rhombohedral LiRhSe2 [R-3m, rhombohedral] was studied in HSE06 hybrid DFT, where its elastic constant C13 equals 33.33 GPa, its elastic constant C33 equals 67.75 GPa, its elastic constant C44 equals 16.42 GPa, its VRH Poisson's ratio equals 0.302, its polycrystalline longitudinal sound velocity equals 3.990 km s⁻¹ and its transverse sound velocity vt of the polycrystalline aggregate equals 2.127 km s⁻¹.
orthorhombic AlBN2 [Pmc21, orthorhombic] (+1% equibiaxial strain in (001), other strain components zero) was studied in CHGNet 0.3.0 (machine-learned potential), where its strain energy equals 2.492 meV atom⁻¹ and its average in-plane stress (tensile positive) equals 4.773 GPa.